{"compound": "PdGaGeIr2SiTe3", "space_group": "P21/c", "method": "rev-vdW-DF2", "mean atomic volume [A^3/atom]": 20.4}
{"compound": "KInO2", "space_group": "R-3m", "system": "(10-14) surface", "method": "the study of adsorption in HSE06 (starting from r²SCAN's structures)", "energy of adsorption of H₂O from the Heyd–Scuseria–Ernzerhof (HSE06) functional [eV]": -0.81}
{"compound": "monoclinic AlTeO₄H", "space_group": "P2₁/m, No. 11", "method": "r²SCAN+D4", "mass density [g/cc]": 4.72}
{"compound": "orthorhombic InSc₃Cu₄Ba₆O₁₀S₄", "space_group": "Amm2, No. 38", "method": "r²SCAN", "magnetic moment per atom [μB/atom]": 0.00}